With MACE-MPA-0 (machine-learned potential), we obtain for a neutral B-on-As antisite defect (B_{As}) in B3NPAs in Cm (24-atom cell, μi = μi(pure element)) (remark: doubtful: it relaxed to a cell whose proportions differ from the given one's by over 8%) an energy of formation of 0.54 eV.

Calculations on the Cs2BiF6 (110) surface in Fm-3m (9.9 Å thick film) with DFT-HSE06 yield a theoretical electronic band gap of 0.00 eV.

Calculations on the KCd2Zn2As3 (11-20) surface in R-3m (4.2 Å thick film) with HSE12 yield a theoretical electronic band gap of 2.01 eV.

With DFT-HSE06, we obtain for the GaAlBAs3 (100) surface in Imm2 (5.6 Å thick film) (remark: doubtful) a vacuum work function of 5.14 eV.

With HSEsol, we obtain for MgZnGa in P-6m2 a theoretical electronic band gap of 0.00 eV.

Calculations on the TiCo2P2 (11-20) surface in P-3m1 (5.4 Å thick film) with BEEF-vdW yield a vacuum work function of 4.74 eV.

Calculations on a Cd atom occupying a K lattice site (Cd_{K}) in KIO3 (potassium iodate) in R3c (1 in every 6 substituted) with DFT-HSE06 yield a theoretical maximum gap around the Fermi energy of 3.536 eV and a theoretical E_LUMO − E_HOMO of 0.000 eV. Measurements on undoped KIO3 (P1) find an optical gap of 4.02 eV (single crystal, 298 K, optical absorption edge).

Calculations on the Au5Cu6Zn (001) surface in Immm (11.8 Å thick film) with DFT-r2SCAN (remark: doubtful) yield a near-Fermi-level density of states (DOS, window half-width ≈ 0.2 eV) of 0.328 states/eV per atom.